{"compound": "CoMnBaP2", "space_group": "I-4m2", "method": "SOGGA11", "DOS near E_F (about ±0.4 eV) [states/eV per atom]": 0.727}